First-principles data

- Al2NbVO8 in F-43m, 1 + 1 superlattice: MS2 directional harmonic mean hole mass ⟨1/mh*⟩⁻¹ 1.571 m0
- In2SeS in P2/m, (1,1) superlattice: DFT-r2SCAN directional harmonic mean hole mass ⟨1/mh*⟩⁻¹ 0.533 m0, median photon energy hν for optical transitions 4.172 eV
- RbAlP in C2/m: DFT-r2SCAN directional harmonic mean hole mass ⟨1/mh*⟩⁻¹ 0.484 m0
- SrY2Se2S2 in P2/m, (3,3) superlattice: DFT-PBEsol directional harmonic mean hole mass ⟨1/mh*⟩⁻¹ 0.593 m0
- chalcopyrite magnesium silicon arsenide in I-42d: TPSS directional harmonic mean hole mass ⟨1/mh*⟩⁻¹ 0.246 m0
- BiSeI in P63mc: GLLB-SC directional harmonic mean hole mass ⟨1/mh*⟩⁻¹ 1.265 m0
- InAl2PSb2 in Imm2: mTASK directional harmonic mean hole mass ⟨1/mh*⟩⁻¹ 0.234 m0
- Li2LaBiSe4 in P2/m: DFT-r2SCAN directional harmonic mean hole mass ⟨1/mh*⟩⁻¹ 0.359 m0
- Zn4S2TeSe in I-4, 1 + 1 superlattice: DFT-r2SCAN directional harmonic mean hole mass ⟨1/mh*⟩⁻¹ 0.388 m0
- MgGeSbAs in I212121, 1 + 1 superlattice: GLLB-SC directional harmonic mean hole mass ⟨1/mh*⟩⁻¹ 0.174 m0
- TiSeHBr in R3m: r²SCAN+D3(BJ) directional harmonic mean hole mass ⟨1/mh*⟩⁻¹ 0.952 m0
- Al2SbAs in P-42_1m, (2,2) superlattice: DFT-r2SCAN directional harmonic mean hole mass ⟨1/mh*⟩⁻¹ 0.424 m0, median photon energy hν for optical transitions 4.327 eV
- Ca2Mg4Se3S3 in P2/c, (2,2) superlattice: DFT (LDA) directional harmonic mean hole mass ⟨1/mh*⟩⁻¹ 0.439 m0
- YBiO4 in C2/c: DFT-HSE06 directional harmonic mean hole mass ⟨1/mh*⟩⁻¹ 3.835 m0
- SnPbO2 in Pm, (3,3) superlattice: DFT-HSE06 directional harmonic mean hole mass ⟨1/mh*⟩⁻¹ 1.332 m0
- Heusler Fe2TiSi: DFT-PBEsol directional harmonic mean hole mass ⟨1/mh*⟩⁻¹ 0.385 m0
- Ti2Ru3BiSb in R3m, (1,1) superlattice: GLLB-SC directional harmonic mean hole mass ⟨1/mh*⟩⁻¹ 0.570 m0
- HfTiGe2O8 in P2/c, 2 + 2 superlattice: DFT-PBEsol (remark: doubtful) directional harmonic mean hole mass ⟨1/mh*⟩⁻¹ 2.863 m0
- Sc2SeSF2 in P2_1/m, (2,2) superlattice: HISS+SOC directional harmonic mean hole mass ⟨1/mh*⟩⁻¹ 0.460 m0
- K2ZrTiO6 in P2/m, (2,2) superlattice: DFT-r2SCAN (remark: doubtful) directional harmonic mean hole mass ⟨1/mh*⟩⁻¹ 4.227 m0
- SnGeS2 in P21/c, 2 + 2 superlattice: r²SCAN+rVV10 (remark: doubtful) directional harmonic mean hole mass ⟨1/mh*⟩⁻¹ 0.296 m0
- LaBr2I in P2_1/m: DFT-HSE06 directional harmonic mean hole mass ⟨1/mh*⟩⁻¹ 0.984 m0
- HfTiS4 in P-3m1, (1,1) superlattice: rVV10 (remark: doubtful: the gap is so narrow that the bands may be inverted) directional harmonic mean hole mass ⟨1/mh*⟩⁻¹ 0.602 m0
- InBiTeSe in R3m, 1 + 1 superlattice: BLYP directional harmonic mean hole mass ⟨1/mh*⟩⁻¹ 0.254 m0, Hill shear modulus 12.32 GPa, Young's modulus E in the Hill approximation 30.76 GPa, highest Γ-point phonon frequency of the simulation cell 118.2 cm^-1, VRH Poisson's ratio 0.248, polycrystalline longitudinal sound velocity 2.473 km/s
- zinc-blende ZnSe in F-43m: TM directional harmonic mean hole mass ⟨1/mh*⟩⁻¹ 0.256 m0; vs measured: hole mass 0.6 m_e (density-of-states)
- Li3AgH4Se2S2 in P2, (2,2) superlattice: DFT-HSE06 (remark: doubtful) directional harmonic mean hole mass ⟨1/mh*⟩⁻¹ 0.858 m0
- Mg2Zn2Cd2S4TeSe in Cm, (2,2) superlattice: DFT-PBEsol (remark: doubtful) directional harmonic mean hole mass ⟨1/mh*⟩⁻¹ 0.325 m0
- TlAgS in P4/nmm: DFT-PBEsol directional harmonic mean hole mass ⟨1/mh*⟩⁻¹ 0.628 m0, median photon energy hν for optical transitions 2.551 eV, Hill shear modulus 4.99 GPa, Young's modulus E in the Hill approximation 14.33 GPa, elastic modulus C11 57.70 GPa, elastic modulus C12 26.57 GPa
- CsRbH2Te2 in Pm, (1,1) superlattice: DFT-r2SCAN directional harmonic mean hole mass ⟨1/mh*⟩⁻¹ 0.821 m0
- RbCsKCu3P2 in R-3m, (2,2) superlattice: DFT-HSE06 directional harmonic mean hole mass ⟨1/mh*⟩⁻¹ 1.018 m0
- LiCuAl2Se4 in I-4: DFT-PBEsol directional harmonic mean hole mass ⟨1/mh*⟩⁻¹ 0.580 m0
- GeSeS in P2_1/c, (2,2) superlattice: rev-vdW-DF2 directional harmonic mean hole mass ⟨1/mh*⟩⁻¹ 0.453 m0